First-principles data

At the RPBE level, atomic O adsorbed on H-covered Co(0001) (1 ML H in fcc sites) (coverage of 1.19 × 10¹⁴ cm⁻²) (remark: at best metastable, as a reacted form is lower in r2SCAN+rVV10; a bond of the surface opens) shows a shortest bond from adsorbate O to surface Co of 1.84 Å.